First-principles data

We ran DFT-PBEsol on Bi_Ge (7-fold site) in Pt3Ge2 [Cmcm, no. 63] (25% Bi-doped) and found that its lattice constant b is 12.31 Å, its lattice constant c is 7.994 Å, its mean distance from the doped site to its 7 nearest neighbours is 2.765 Å and its change in volume per atom is 6.874 %.
We ran PET-OMAD-S (machine-learned potential) on the ferroelectric TaLiO3(11-20) surface (slab thickness = 5.1 Å) and found that its surface energy is 1.14 J/m2.
In experiments on ZnO (hexagonal, P63mc), the Young's modulus is 122 GPa (polycrystal, 293 K) and the Poisson's ratio is 0.358 (293 K, polycrystal average from single-crystal data). In experiments on ZnO (wurtzite, P63mc), the shear modulus is 45 GPa. We ran DFT-PBE on rock-salt ZnO [Fm-3m, no. 225] and found that its shear modulus (Hill average) is 61.55 GPa, its Young's modulus (Hill average) is 164.3 GPa, its elastic constant C11 is 219.7 GPa, its elastic constant C12 is 138.6 GPa, its elastic constant C44 is 81.41 GPa and its Poisson's ratio (Hill average) is 0.335.
When Ga2InP3 [Cmc2_1, no. 36] is calculated with HSE06@PBE, the calculated smallest direct gap is 1.796 eV.